Simulation summary

We ran r2SCAN on CrMn6Al5 (Cmmm, no. 65) and found that its resistivity times mean free path along worst axis is 33.3 ×10⁻¹⁶ Ω m².

When CaCo3Rh3As4 (P-6m2, no. 187) is calculated with r2SCAN, the resistivity times mean free path along worst axis is 51.9 ×10⁻¹⁶ Ω m².

When Ca8MgN4 (I4/m, no. 87) is calculated with r2SCAN, the resistivity times mean free path along worst axis is 580 ×10⁻¹⁶ Ω m² and the spin polarisation of current is -5 %.

When Cr4ZnGeN2 (P-6m2, no. 187) is calculated with r2SCAN, the resistivity times mean free path along worst axis is 156 ×10⁻¹⁶ Ω m².

When NpRu2Si2 (I4/mmm) is calculated with r2SCAN, the resistivity times mean free path along worst axis is 25.1 ×10⁻¹⁶ Ω m².

When Ti2Cu3Al (P63/mmc) is calculated with r2SCAN, the resistivity times mean free path along worst axis is 14.8 ×10⁻¹⁶ Ω m² and the spin polarisation of current is -29 %.

We ran r2SCAN on Zr2MnSi2 (C2/m, no. 12) and found that its resistivity times mean free path along worst axis is 60.5 ×10⁻¹⁶ Ω m².

When WNiPt6 (I4/mmm, no. 139) is calculated with r2SCAN, the resistivity times mean free path along worst axis is 11.9 ×10⁻¹⁶ Ω m².